Rb$_{2}$PtBr$_{2}$F$_{4}$ (I4/mmm)
functional: DFT (r2SCAN)
average electron effective mass: 0.48 mₑ